Simulation summary

DD-RSH-CAM predicts that Bi incorporated on the Al sublattice in cubic ordered In₀.₇₅Al₀.₂₅As in P4̄3m (ordered phase of the alloy) has a r_min(Bi–As), charge state q = +2 of 2.69 Å and a bismuth displacement from the lattice site in the +2 charge state of 0.00 Å. r2SCAN-D4//ωB97X-D3(BJ) predicts that the vapor-phase conversion of PtCl2(CO)2 into PtHCl2I(CO)2 via HI oxidative addition (remark: the same calculation in ωB97M-V missed its lab check on transition metals' reaction enthalpies) has a heat of reaction ΔH at 298 K of 64.8 kJ mol⁻¹. HSE06//r2SCAN+rVV10 gives the reaction O(surface) + H2S(g) → S(surface) + H2O(g) on initially bare MgO(100) after substitution of 5.7 O/nm² by S (cell area 1.41 nm²) (remark: not checked against measurements; a rebuilt layer, which a real surface needn't reach) a mean ΔE_rxn from zero up to this coverage of 0.59 eV and a coverage-averaged reaction energy, 2.8 nm⁻² → this coverage of 0.97 eV. r²SCAN predicts that the Se vacancy at the Se-core 30° Shockley partial in zinc selenide (ZnSe) in F-43m (b = (1/6)⟨112⟩, line along ⟨110⟩, gliding on (111), most stable core structure found, 16.0 Å of dislocation line per defect) (remark: this method missed its lab check in Si; includes the potential of a charged line, which depends on the cell) has a defect–dislocation binding energy at E_F = E_V + 0.59 eV, positive for attraction of 2.21 eV and a defect–dislocation binding energy at E_F = E_V + 1.77 eV, positive for attraction of 1.36 eV.